First-principles data

At the GGA-PBEsol level, Sr2AuAs (R-3m) (remark: without LO-TO splitting) shows a highest Γ-point phonon frequency of 150 1/cm.
At the r²SCAN level, Au₂AgKSe₂ (#12) shows an atomic volume of 28.8 Å3/atom.